Computed values

When the band of the S-C stretch of CH2 bonded to C and S (one mode per cell) at the reacting site after the step EtSH → SEt* + H* (EtSH dissociates at a bond to H) on Co(0001) (clean) (0.8 nm² supercell) is calculated with DFT-PBEsol (remark: not checked against measurements; the product may have lower forms), the infrared intensity (per cell, field normal to the surface) is 0.6 km/mol. We ran rev-vdW-DF2 on the reaction MoCp(CO)2(NO)* + O* → MoCp(CO)(NO)* + CO2* on Mo(110) precovered with 11.4 O per nm² (1.75 nm² surface supercell) (remark: this method missed its lab check on clean surfaces' barriers; the layer has a lower arrangement that the search missed; the layer rearranges into a higher form than its reference, and a lower one may exist; the clean surface's cell may differ in width; the clean surface's value is doubtful) and found that its energy of the transition state less that on the clean surface, both relative to the gas is 3.84 eV. We ran ωB97M-V/SMD//B3LYP-D4 with no outer waters on the aqueous conversion of [RuO2(C4H4O6)(H2O)] (trigonal bipyramidal, triplet, ligand bound by 1 alcohol O and 1 carboxyl O, protonated at alcohol O and carboxyl O) to [RuO(C4H4O6)(OH)2] (square pyramidal, singlet, ligand bound by 2 alcohol O, protonated at carboxyl O ×2) (balanced by liquid water; ligand, in any protonation state: L-tartrate) (remark: not checked against measurements) and found that its standard Gibbs energy change at 25 °C is -15.4 kJ/mol. When chromium substituting for gallium (CrGa) in wurtzite GaN (space group P6_3mc) (charge -1, spin 2, about C3v symmetry, nucleus: Ga with 4 N at 1.89 to 1.96 Å, 3.2 Å from the atom with the most spin, mean of 6 alike) is calculated with DD-PBE0 on HSE06 geometries (remark: the isotropic part lacks core polarization), the isotropic ⁶⁹Ga hyperfine coupling a is 15.5 MHz and the axial ⁶⁹Ga hyperfine coupling b (A∥ = a + 2b) is -0.70 MHz.